Relaxed structures from a DFT study of interstitial Li at the threading edge (a-type) dislocation in AlN (P63mc)

They can include metastable forms and reference structures, such as a clean host or a free molecule. Learned potentials proposed many of the starting structures, and made any amorphous part.

The defect in the dipole's cell (Al340LiN340, charge -1), relaxed in r2SCAN:
681
Lattice="26.4386 0 -0.0002 1.6211 26.9622 -0.0001 0 0 9.9566" pbc="T T T"
Al 26.581 13.789 0
Al 25.064 16.43 0.018
Al 1.525 16.679 0.006
Al 4.472 16.866 0.001
Al 26.371 19.326 0.025
Al 2.89 19.513 0.013
Al 5.919 19.626 -0.001
Al 27.552 22.106 0.036
Al 4.256 22.245 0.004
Al 25.587 24.574 0.009
Al 2.481 24.785 0
Al 23.56 19.078 0.068
Al 24.413 21.787 0.074
N 8.973 9.048 1.82
N 20.699 13.586 1.848
N 22.166 16.212 1.815
N 19.282 16.4 1.819
N 16.393 16.672 1.847
N 20.802 19.009 1.757
N 17.988 19.327 1.806
N 20.25 21.804 1.834
N 22.21 0.148 1.899
N 18.94 0.154 1.892
N 15.622 0.324 1.889
N 25.532 0.288 1.901
N 2.412 0.453 1.9
N 12.297 0.537 1.89
N 5.722 0.611 1.898
N 9.005 0.66 1.895
N 20.582 2.803 1.892
N 23.82 2.832 1.897
N 17.342 2.869 1.891
N 0.665 2.957 1.898
N 14.045 3.04 1.893
N 3.982 3.126 1.899
N 7.34 3.316 1.9
N 10.691 3.272 1.896
N 19.018 5.495 1.888
N 22.194 5.472 1.89
N 25.385 5.529 1.895
N 15.818 5.602 1.892
N 2.178 5.668 1.9
N 12.542 5.814 1.9
N 5.477 5.887 1.907
N 8.978 6.24 1.93
N 20.658 8.172 1.878
N 23.721 8.186 1.883
N 17.613 8.252 1.876
N 26.772 8.293 1.887
N 14.62 8.424 1.874
N 3.327 8.487 1.883
N 11.739 8.701 1.855
N 6.194 8.773 1.856
N 19.2 10.925 1.864
N 22.183 10.878 1.87
N 25.165 10.957 1.88
N 16.256 11.095 1.866
N 1.667 11.15 1.885
N 13.355 11.335 1.865
N 4.573 11.389 1.876
N 7.476 11.617 1.859
N 10.469 11.595 1.855
N 23.653 13.61 1.868
N 17.779 13.762 1.853
N 26.563 13.823 1.889
N 3.04 14.042 1.886
N 14.876 14 1.861
N 5.973 14.235 1.876
N 11.958 14.213 1.864
N 8.969 14.295 1.868
N 25.03 16.493 1.904
N 1.51 16.705 1.895
N 4.46 16.881 1.888
N 13.46 16.865 1.861
N 7.459 16.973 1.879
N 10.473 16.968 1.87
N 23.407 19.166 1.907
N 26.328 19.355 1.913
N 2.873 19.518 1.902
N 15.042 19.515 1.851
N 5.91 19.629 1.89
N 12.026 19.629 1.868
N 8.972 19.668 1.88
N 24.355 21.917 1.9
N 16.925 22.084 1.859
N 27.509 22.084 1.936
N 4.243 22.23 1.905
N 13.729 22.243 1.872
N 7.407 22.314 1.892
N 10.565 22.321 1.882
N 22.21 24.382 1.897
N 18.814 24.559 1.876
N 25.605 24.592 1.917
N 2.481 24.757 1.906
N 15.485 24.789 1.879
N 5.752 24.901 1.899
N 12.222 24.935 1.885
N 8.992 24.971 1.892
Al 20.679 15.354 2.446
Al 17.771 15.557 2.443
Al 22.15 17.941 2.415
Al 19.318 18.188 2.389
Al 16.469 18.475 2.439
Al 21.675 20.541 2.412
Al 18.474 21.071 2.393
Al 15.281 21.293 2.441
Al 20.461 23.599 2.429
Al 17.095 23.861 2.445
Al 18.952 1.964 2.468
Al 22.2 1.954 2.473
Al 15.665 2.122 2.468
Al 25.486 2.077 2.478
Al 2.356 2.241 2.479
Al 12.337 2.338 2.47
Al 5.689 2.413 2.476
Al 9.01 2.471 2.473
Al 20.599 4.601 2.473
Al 23.798 4.63 2.477
Al 0.59 4.745 2.48
Al 17.397 4.667 2.472
Al 14.145 4.831 2.475
Al 3.868 4.91 2.482
Al 7.244 5.11 2.495
Al 10.812 5.054 2.503
Al 19.109 7.292 2.474
Al 22.192 7.268 2.477
Al 25.279 7.326 2.482
Al 16.053 7.397 2.476
Al 1.905 7.457 2.486
Al 4.894 7.647 2.487
Al 13.055 7.584 2.48
Al 7.7 7.945 2.494
Al 10.21 7.893 2.486
Al 17.679 10.048 2.469
Al 20.677 9.965 2.471
Al 23.694 9.979 2.479
Al 26.691 10.089 2.485
Al 14.728 10.226 2.47
Al 3.202 10.285 2.484
Al 6.1 10.541 2.478
Al 11.826 10.484 2.469
Al 8.967 10.746 2.472
Al 19.196 12.711 2.459
Al 22.178 12.66 2.468
Al 25.158 12.744 2.484
Al 1.646 12.95 2.487
Al 16.263 12.895 2.46
Al 13.356 13.129 2.465
Al 4.563 13.174 2.483
Al 10.447 13.348 2.474
Al 7.485 13.366 2.48
Al 23.653 15.38 2.478
Al 26.55 15.623 2.494
Al 3.033 15.834 2.489
Al 14.875 15.8 2.456
Al 5.981 16.008 2.485
Al 11.945 15.99 2.469
Al 8.967 16.065 2.477
Al 24.915 18.31 2.506
Al 1.423 18.498 2.5
Al 4.419 18.664 2.49
Al 10.492 18.75 2.471
Al 13.509 18.653 2.458
Al 7.451 18.753 2.48
Al 25.925 21.124 2.484
Al 2.694 21.296 2.494
Al 5.846 21.412 2.482
Al 12.128 21.413 2.46
Al 8.988 21.452 2.472
Al 23.971 23.607 2.453
Al 27.305 23.863 2.482
Al 4.15 24.014 2.482
Al 13.822 24.03 2.457
Al 7.387 24.103 2.475
Al 10.599 24.11 2.467
Al 22.193 26.217 2.462
Al 18.87 26.36 2.457
Al 25.522 26.371 2.475
Al 2.409 26.54 2.48
Al 15.542 26.582 2.461
Al 5.718 26.692 2.477
Al 12.251 26.732 2.466
Al 8.994 26.769 2.472
N 7.67 7.847 4.344
N 10.243 7.811 4.341
N 8.963 10.716 4.329
N 19.182 12.686 4.345
N 16.242 12.867 4.349
N 10.434 13.326 4.349
N 20.668 15.32 4.325
N 17.748 15.526 4.327
N 14.854 15.773 4.346
N 22.159 17.877 4.275
N 19.297 18.15 4.255
N 16.454 18.449 4.33
N 21.704 20.622 4.335
N 18.458 21.071 4.302
N 15.274 21.296 4.349
N 20.458 23.658 4.347
N 18.949 1.992 4.381
N 22.204 1.978 4.385
N 25.488 2.103 4.387
N 15.659 2.155 4.379
N 2.357 2.269 4.388
N 5.691 2.439 4.391
N 12.328 2.369 4.384
N 9.007 2.495 4.388
N 20.602 4.615 4.378
N 23.8 4.644 4.381
N 17.399 4.684 4.377
N 0.587 4.763 4.384
N 3.862 4.931 4.388
N 14.145 4.853 4.381
N 7.249 5.136 4.394
N 10.782 5.096 4.39
N 19.113 7.289 4.367
N 22.193 7.268 4.371
N 25.276 7.324 4.374
N 1.89 7.448 4.373
N 16.064 7.388 4.364
N 4.86 7.62 4.366
N 13.083 7.56 4.359
N 17.672 10.03 4.357
N 20.675 9.951 4.36
N 23.698 9.967 4.367
N 26.698 10.073 4.372
N 14.719 10.202 4.358
N 3.205 10.264 4.372
N 6.102 10.511 4.357
N 11.819 10.455 4.352
N 22.181 12.639 4.354
N 25.174 12.721 4.368
N 1.66 12.928 4.376
N 13.337 13.103 4.354
N 4.575 13.152 4.37
N 7.489 13.345 4.355
N 23.67 15.345 4.355
N 26.562 15.6 4.381
N 3.042 15.816 4.38
N 5.987 15.994 4.37
N 11.929 15.972 4.353
N 8.962 16.051 4.361
N 24.922 18.273 4.396
N 1.416 18.486 4.396
N 13.498 18.64 4.351
N 4.415 18.657 4.384
N 7.448 18.748 4.373
N 10.486 18.743 4.363
N 25.911 21.121 4.433
N 2.678 21.301 4.402
N 5.839 21.419 4.387
N 12.123 21.418 4.365
N 8.984 21.458 4.375
N 23.947 23.662 4.411
N 17.09 23.89 4.361
N 27.301 23.887 4.402
N 4.146 24.034 4.393
N 13.817 24.05 4.368
N 7.385 24.119 4.384
N 10.596 24.126 4.376
N 22.192 26.252 4.388
N 18.862 26.403 4.372
N 25.52 26.4 4.392
N 2.41 26.569 4.392
N 15.533 26.614 4.374
N 5.719 26.718 4.389
N 8.992 26.791 4.384
N 12.245 26.757 4.379
Al 10.691 3.299 4.949
Al 12.552 5.821 4.937
Al 5.46 5.895 4.94
Al 8.972 6.295 4.861
Al 8.97 8.989 4.942
Al 17.766 13.749 4.944
Al 14.862 13.98 4.949
Al 19.274 16.396 4.925
Al 16.388 16.653 4.935
Al 20.819 18.966 4.893
Al 18.022 19.308 4.915
Al 15.056 19.504 4.942
Al 20.202 21.829 4.927
Al 16.94 22.083 4.92
Al 13.737 22.248 4.945
Al 18.814 24.582 4.949
Al 15.489 24.806 4.946
Al 18.929 0.177 4.951
Al 22.204 0.169 4.962
Al 15.62 0.348 4.95
Al 25.528 0.312 4.969
Al 2.41 0.479 4.968
Al 5.723 0.632 4.963
Al 12.297 0.558 4.952
Al 9.006 0.676 4.957
Al 20.581 2.818 4.959
Al 17.34 2.888 4.955
Al 23.819 2.851 4.962
Al 0.662 2.979 4.965
Al 3.979 3.15 4.962
Al 14.045 3.063 4.953
Al 7.34 3.337 4.953
Al 19.022 5.503 4.957
Al 22.194 5.481 4.961
Al 25.379 5.541 4.962
Al 15.827 5.611 4.952
Al 2.165 5.679 4.959
Al 17.616 8.246 4.958
Al 20.659 8.171 4.961
Al 23.72 8.185 4.965
Al 26.767 8.288 4.968
Al 14.627 8.409 4.959
Al 3.319 8.473 4.969
Al 6.198 8.735 4.958
Al 11.737 8.669 4.952
Al 19.193 10.915 4.957
Al 22.182 10.87 4.963
Al 25.17 10.946 4.971
Al 1.674 11.134 4.972
Al 16.247 11.079 4.954
Al 13.343 11.313 4.956
Al 4.583 11.367 4.969
Al 7.484 11.589 4.964
Al 10.456 11.567 4.959
Al 20.689 13.574 4.952
Al 23.655 13.594 4.97
Al 26.571 13.806 4.975
Al 3.052 14.023 4.976
Al 5.984 14.217 4.971
Al 11.944 14.194 4.957
Al 8.968 14.279 4.963
Al 22.155 16.201 4.962
Al 25.023 16.465 4.974
Al 1.51 16.687 4.987
Al 13.454 16.849 4.951
Al 4.464 16.866 4.979
Al 7.46 16.963 4.97
Al 10.47 16.957 4.961
Al 23.34 19.054 5.004
Al 26.291 19.329 5.013
Al 2.857 19.507 4.99
Al 5.905 19.624 4.977
Al 12.031 19.623 4.956
Al 8.972 19.665 4.966
Al 27.482 22.099 4.982
Al 4.23 22.239 4.979
Al 7.404 22.322 4.969
Al 10.568 22.327 4.959
Al 22.172 24.411 4.956
Al 25.595 24.613 4.972
Al 2.473 24.779 4.976
Al 5.75 24.919 4.97
Al 12.225 24.949 4.954
Al 8.993 24.986 4.962
Al 24.347 21.974 5.072
N 20.753 18.861 6.681
N 19.876 21.976 6.731
N 11.739 8.702 6.833
N 6.194 8.772 6.835
N 8.972 9.048 6.798
N 19.2 10.925 6.844
N 22.183 10.878 6.849
N 16.253 11.091 6.844
N 13.354 11.334 6.843
N 7.475 11.617 6.837
N 10.468 11.595 6.833
N 20.7 13.588 6.829
N 23.654 13.61 6.847
N 17.771 13.75 6.83
N 14.874 13.998 6.84
N 11.956 14.212 6.842
N 8.968 14.294 6.846
N 22.177 16.234 6.822
N 19.252 16.367 6.802
N 16.384 16.668 6.826
N 13.454 16.864 6.839
N 10.47 16.968 6.848
N 17.965 19.337 6.804
N 15.024 19.517 6.83
N 12.018 19.63 6.847
N 16.829 22.108 6.822
N 13.702 22.249 6.847
N 22.207 0.138 6.879
N 18.934 0.163 6.871
N 15.609 0.345 6.865
N 25.526 0.277 6.88
N 2.411 0.451 6.878
N 12.291 0.544 6.868
N 5.721 0.612 6.876
N 9.003 0.661 6.873
N 20.583 2.803 6.87
N 23.819 2.829 6.875
N 17.341 2.873 6.87
N 0.663 2.953 6.877
N 14.041 3.047 6.87
N 3.981 3.125 6.877
N 7.339 3.316 6.878
N 10.689 3.275 6.874
N 19.019 5.495 6.866
N 22.195 5.471 6.868
N 25.384 5.528 6.873
N 15.817 5.603 6.87
N 2.177 5.666 6.879
N 12.54 5.816 6.879
N 5.477 5.887 6.886
N 8.979 6.24 6.908
N 20.659 8.172 6.857
N 23.722 8.186 6.862
N 17.613 8.252 6.855
N 26.772 8.292 6.865
N 14.619 8.423 6.852
N 3.327 8.486 6.861
N 25.165 10.956 6.858
N 1.668 11.148 6.862
N 4.573 11.388 6.854
N 26.566 13.817 6.863
N 3.041 14.04 6.864
N 5.973 14.235 6.854
N 25.043 16.474 6.858
N 1.513 16.701 6.875
N 4.461 16.881 6.866
N 7.458 16.973 6.857
N 23.472 19.145 6.879
N 26.342 19.345 6.888
N 2.877 19.52 6.876
N 5.911 19.63 6.866
N 8.969 19.668 6.857
N 24.246 21.855 6.939
N 27.502 22.088 6.875
N 4.241 22.232 6.876
N 7.404 22.315 6.868
N 10.557 22.322 6.859
N 22.184 24.374 6.882
N 18.766 24.629 6.859
N 25.589 24.558 6.885
N 2.478 24.753 6.883
N 15.466 24.806 6.855
N 5.751 24.901 6.876
N 12.216 24.939 6.863
N 8.989 24.973 6.87
Al 18.952 1.97 7.447
Al 15.658 2.135 7.447
Al 12.334 2.343 7.448
Al 17.678 10.048 7.448
Al 14.726 10.223 7.448
Al 11.825 10.484 7.447
Al 19.196 12.713 7.438
Al 22.179 12.661 7.448
Al 16.258 12.888 7.439
Al 13.354 13.128 7.444
Al 20.679 15.363 7.423
Al 17.753 15.539 7.425
Al 14.868 15.798 7.434
Al 11.941 15.989 7.447
Al 22.124 17.994 7.422
Al 19.291 18.157 7.382
Al 16.45 18.473 7.416
Al 10.488 18.749 7.449
Al 13.498 18.651 7.438
Li 20.782 20.54 7.363
Al 18.338 21.132 7.383
Al 15.235 21.298 7.422
Al 12.114 21.414 7.439
Al 8.984 21.453 7.45
Al 20.365 23.613 7.41
Al 17.07 23.88 7.415
Al 13.813 24.035 7.433
Al 10.596 24.111 7.445
Al 22.179 26.216 7.445
Al 18.851 26.397 7.442
Al 15.534 26.593 7.438
Al 12.248 26.735 7.444
Al 8.993 26.77 7.45
Al 22.2 1.949 7.452
Al 25.483 2.071 7.457
Al 2.356 2.239 7.457
Al 5.689 2.413 7.454
Al 9.008 2.473 7.451
Al 20.6 4.601 7.452
Al 23.798 4.628 7.455
Al 0.589 4.743 7.459
Al 17.397 4.67 7.45
Al 14.143 4.835 7.454
Al 3.868 4.91 7.461
Al 7.243 5.11 7.473
Al 10.809 5.057 7.481
Al 19.109 7.292 7.453
Al 22.192 7.268 7.455
Al 25.279 7.325 7.46
Al 16.052 7.398 7.454
Al 1.905 7.456 7.465
Al 4.894 7.646 7.465
Al 13.054 7.585 7.458
Al 7.7 7.945 7.473
Al 10.21 7.894 7.464
Al 20.677 9.965 7.45
Al 23.694 9.979 7.457
Al 26.692 10.089 7.463
Al 3.202 10.283 7.462
Al 6.101 10.541 7.456
Al 8.967 10.746 7.451
Al 25.159 12.743 7.461
Al 1.648 12.945 7.464
Al 4.564 13.172 7.462
Al 10.446 13.348 7.452
Al 7.485 13.365 7.459
Al 23.661 15.381 7.457
Al 26.559 15.609 7.471
Al 3.037 15.831 7.47
Al 5.982 16.008 7.463
Al 8.965 16.064 7.456
Al 24.974 18.246 7.495
Al 1.445 18.491 7.482
Al 4.424 18.665 7.468
Al 7.451 18.753 7.458
Al 26.018 21.1 7.499
Al 2.701 21.299 7.468
Al 5.846 21.413 7.458
Al 23.945 23.65 7.482
Al 27.312 23.859 7.469
Al 4.151 24.015 7.46
Al 7.386 24.103 7.453
Al 25.517 26.355 7.458
Al 2.409 26.538 7.459
Al 5.718 26.692 7.455
Al 23.127 20.665 8.038
N 21.464 20.698 9.111
N 19.114 7.289 9.345
N 22.193 7.267 9.349
N 16.065 7.388 9.343
N 4.861 7.619 9.344
N 13.083 7.56 9.338
N 7.671 7.846 9.322
N 10.244 7.812 9.32
N 17.674 10.033 9.336
N 20.677 9.953 9.338
N 23.698 9.966 9.345
N 14.72 10.203 9.337
N 3.208 10.26 9.35
N 6.104 10.51 9.335
N 11.819 10.455 9.33
N 8.964 10.715 9.307
N 22.184 12.643 9.332
N 19.189 12.695 9.324
N 25.176 12.718 9.347
N 16.246 12.869 9.329
N 4.579 13.149 9.348
N 13.338 13.103 9.332
N 7.491 13.344 9.333
N 10.435 13.326 9.328
N 20.69 15.343 9.3
N 23.69 15.347 9.333
N 17.756 15.529 9.312
N 14.857 15.773 9.325
N 5.993 15.992 9.348
N 11.932 15.971 9.332
N 8.965 16.051 9.339
N 22.249 17.96 9.288
N 19.339 18.164 9.266
N 16.46 18.447 9.306
N 13.501 18.639 9.33
N 10.489 18.742 9.342
N 18.405 21.103 9.319
N 15.258 21.299 9.335
N 12.121 21.418 9.345
N 20.425 23.674 9.342
N 17.075 23.897 9.338
N 13.813 24.051 9.347
N 18.952 1.99 9.36
N 22.205 1.972 9.363
N 25.486 2.097 9.365
N 15.657 2.158 9.359
N 2.357 2.27 9.366
N 5.691 2.44 9.369
N 12.326 2.371 9.363
N 9.007 2.496 9.366
N 20.603 4.613 9.356
N 23.799 4.642 9.359
N 17.4 4.683 9.356
N 0.586 4.761 9.362
N 3.862 4.931 9.366
N 14.145 4.855 9.36
N 7.249 5.136 9.372
N 10.781 5.097 9.369
N 25.275 7.323 9.352
N 1.89 7.446 9.351
N 26.699 10.071 9.35
N 1.669 12.917 9.354
N 26.591 15.569 9.359
N 3.057 15.808 9.358
N 25.06 18.184 9.373
N 1.48 18.471 9.37
N 4.439 18.655 9.361
N 7.457 18.748 9.351
N 26.121 21.111 9.386
N 2.733 21.307 9.377
N 5.856 21.42 9.364
N 8.988 21.459 9.354
N 23.962 23.618 9.385
N 27.322 23.888 9.384
N 4.156 24.039 9.372
N 7.388 24.121 9.363
N 10.596 24.127 9.354
N 22.195 26.241 9.366
N 18.856 26.416 9.36
N 25.521 26.377 9.369
N 2.414 26.573 9.369
N 15.53 26.619 9.355
N 5.721 26.721 9.367
N 8.993 26.793 9.363
N 12.244 26.758 9.358
Al 8.972 6.295 9.84
Al 20.879 19.05 9.822
Al 20.192 21.835 9.839
Al 18.933 0.173 9.931
Al 22.208 0.159 9.938
Al 25.525 0.303 9.946
Al 15.617 0.353 9.932
Al 2.412 0.481 9.946
Al 5.724 0.634 9.941
Al 12.296 0.56 9.931
Al 9.007 0.678 9.935
Al 20.583 2.816 9.937
Al 23.819 2.849 9.941
Al 17.342 2.887 9.933
Al 0.661 2.977 9.942
Al 14.044 3.065 9.932
Al 3.979 3.15 9.94
Al 7.34 3.338 9.931
Al 10.69 3.3 9.928
Al 19.023 5.503 9.935
Al 22.194 5.481 9.939
Al 25.379 5.54 9.94
Al 15.828 5.611 9.93
Al 2.164 5.677 9.937
Al 12.552 5.822 9.916
Al 5.46 5.894 9.918
Al 17.617 8.247 9.937
Al 20.659 8.172 9.939
Al 23.72 8.185 9.943
Al 26.767 8.287 9.947
Al 14.627 8.41 9.937
Al 3.32 8.47 9.947
Al 6.199 8.734 9.937
Al 11.737 8.67 9.931
Al 8.97 8.989 9.92
Al 19.196 10.921 9.934
Al 22.182 10.873 9.941
Al 25.17 10.944 9.949
Al 16.248 11.08 9.933
Al 13.344 11.313 9.934
Al 4.585 11.365 9.947
Al 7.485 11.588 9.942
Al 10.457 11.567 9.937
Al 20.698 13.59 9.927
Al 23.659 13.597 9.947
Al 17.769 13.751 9.924
Al 14.864 13.98 9.928
Al 5.986 14.216 9.949
Al 11.945 14.193 9.936
Al 8.969 14.279 9.942
Al 22.185 16.24 9.912
Al 19.288 16.405 9.899
Al 16.392 16.654 9.914
Al 13.456 16.849 9.93
Al 7.465 16.963 9.948
Al 10.473 16.957 9.94
Al 18.029 19.312 9.882
Al 15.06 19.502 9.921
Al 12.034 19.623 9.935
Al 8.978 19.665 9.945
Al 16.914 22.094 9.914
Al 7.413 22.324 9.948
Al 10.569 22.328 9.939
Al 13.731 22.25 9.928
Al 22.192 24.388 9.928
Al 18.804 24.594 9.916
Al 15.485 24.811 9.924
Al 5.755 24.923 9.949
Al 8.995 24.988 9.941
Al 12.224 24.95 9.933
Al 1.677 11.128 9.951
Al 3.056 14.018 9.954
